Computed values

## GaAlBP₃ [P3m1, trigonal]
DFT-HSE06 results
computed largest energy gap near the Fermi level: 1.236 eV
computed energy separation between the highest filled and lowest empty states: 1.236 eV